Formula  Symmetry  Case  Method  Remark  Result
intermetallic Sc3Ag2Ga4  C2/m  (001) surface plane, d_slab = 7.3 Å  PET-OMAD-S (machine-learned potential)  -  surface energy per unit area 1.17 J/m2
germanium monoxide (GeO)  Pmn21  2D sheet, N = 4 layers  HSE06  -  calculated E_g (direct) 2.556 eV
intermetallic ScNiCu  I4mm  -  r2SCAN  -  formation energy -0.27 eV atom⁻¹
hexagonal perovskite Ta4Ba5O15  -  Sn_Ta center (3-fold site), site fraction 1/4  MACE-MPA-0 (machine-learned potential)  -  substitution energy E_sub 6.58 eV
intermetallic MoWPt4Ni3  Cm  -  HISS+SOC  -  calculated band gap E_g 0.00 eV
Ba4Se2IBr  P2/m  Te_Se center (site 2 of 2), site fraction 1/8  HSE06  -  substitution energy E_sub 0.64 eV
intermetallic Ir4Pt2Al3Co3  I4/mmm  -  PET-OMat-S (machine-learned potential)  -  formation energy -0.43 eV atom⁻¹
zircon-type CrEuO4  -  (110) surface plane, d_slab = 10.3 Å  r2SCAN  -  surface energy per unit area 0.62 J/m2
Cd3Se2Te  Fdd2  S_Se center (site 2 of 3), site fraction 1/8  rev-vdW-DF2  -  calculated largest spacing between adjacent energy levels near the Fermi level 0.407 eV; calculated HOMO-LUMO energy gap ΔE_HL 0.407 eV
niobium zinc tin carbide (Nb4ZnSnC2)  P-6m2  Cd_Zn center, site fraction 1/4  LDA  -  density of states within about 0.4 eV of the Fermi energy 0.491 states/eV per atom
Cr3Si-type NiV3  -  W_Ni center, site fraction 1/8  TPSS  -  density of states within about 0.4 eV of the Fermi energy 1.227 states/eV per atom
intermetallic LiBaBi  P63/mmc  (11-20) surface plane, d_slab = 12.4 Å  PBEsol+D3(BJ)  doubtful: it includes the strain energy of another functional's geometry  surface energy per unit area 0.88 J/m2